{"compound": "Zr2AgAl", "space_group": "Pmm2", "method": "PBEsol", "bulk modulus K [GPa]": 114}
{"compound": "BaPtN", "space_group": "P4₂/mmc", "method": "MACE-MPA-0 (machine-learned potential)", "bulk modulus K [GPa]": 75}
{"compound": "SrAu₂In₅", "space_group": "C2/m", "method": "MACE-MPA-0 (machine-learned potential)", "bulk modulus K [GPa]": 47}
{"compound": "GaAl2N2P", "space_group": "P3m1", "method": "PBEsol", "bulk modulus K [GPa]": 128}